Calculated properties

Crystal; Symmetry; Case; Functional; Remark; Distance between the Co-Co neighbours that the load stretches most (at 8% compressive strain) [Å]; Distance between the Co-Co neighbours that the load stretches most (at 10% compressive strain) [Å]; Distance between the Co-Co neighbours that the load stretches most (at 12% compressive strain) [Å]; Distance between the Co-Co neighbours that the load stretches most (at 14% compressive strain) [Å]; Distance between the Co-Co neighbours that the load stretches most (at 16% compressive strain) [Å]; Distance between the Co-Co neighbours that the load stretches most (at 18% compressive strain) [Å]
intermetallic CoAl; Pm-3m, cubic; compressed along the [100] axis, cell otherwise free to relax; DFT-r2SCAN; "run without spin, though a magnetic state lies lower at the highest stress; past the first instability in r2SCAN"; 2.882; 2.900; 2.918; 2.938; 2.960; 2.984